DFT results

formula; symmetry; case; theory; remark; log₁₀ D (D in m²/s) at 100 °C; log₁₀ D (D in m²/s) at 400 °C; log₁₀ D (D in m²/s) at 800 °C; apparent activation energy of the diffusion coefficient at 400 °C [eV]; common logarithm of the diffusion frequency factor D₀ in m²/s at 400 °C
tantalum hemicarbide; P-3m1; interstitial B diffusion, direction of maximum diffusivity, which lies in the (001) plane; PBEsol + harmonic transition-state theory on rescaled r2SCAN geometries and vibrations; "not checked against measurements; one saddle of the network is mostly a move of host atoms, with an assumed prefactor; a lower path may have been missed"; -58.2; -34.8; -24.0; 3.88; -5.7
AlN2Ti; I41/amd; interstitial Cl diffusion, Cl on the N site with that N atom displaced, slowest direction, along [001]; PBEsol + harmonic transition-state theory on rescaled r2SCAN geometries and vibrations; "not checked against measurements; the small cell strains the interstitial, raising its energy; the small cell strains the saddle, raising its energy; a lower path may have been missed; most of the impurity would be trapped at vacancies, so a measured diffusivity would be lower"; -60.4; -36.5; -25.4; 3.97; -6.8